{"formula": "Ge4Se3S", "case": "two-dimensional crystal", "xc": "HSE06", "remark": "doubtful: it includes the strain energy of another functional's geometry", "alloy formation energy referenced to the corresponding GeSe and GeS sheets [meV/atom]": 9.669}